Calculated properties

Calculations on a neutral Sr-on-Ti antisite in strontium tantalum titanium oxide Sr3TaTi2O9 (P-3m1) (45-atom cell) with DFT (r2SCAN) yield a D(E) averaged from about 0.4 eV below to about 0.4 eV above EF of 0.146 states/eV per atom.

Calculations on a Ge-on-As substitution (site 5 of 8) in indium gallium aluminum arsenide InGa3Al4As8 (Cm) (1 in 24) with DFT (r2SCAN) (remark: doubtful) yield a calculated widest band gap in the vicinity of the Fermi level of 0.864 eV.

Calculations on the palladium carbide Pd3C (P6322) with DFT-PBEsol yield a bulk modulus K of 213 GPa.

With HSE06+D3(BJ), we obtain for a freestanding sheet of Hf3Zr2S2Se8 (Cm) (2 layers) a calculated energy band gap of 1.27 eV.